{"compound": "ZnAg2SiO4", "space_group": "I-4, No. 82", "method": "DFT-HSE06", "computed electronic band gap [eV]": 2.10}